Calculated properties

* rhombohedral SnSb<sub>2</sub>Te<sub>4</sub> in R-3m, No. 166, two-dimensional crystal, 2-layer stack: LAK ionisation energy 4.49 eV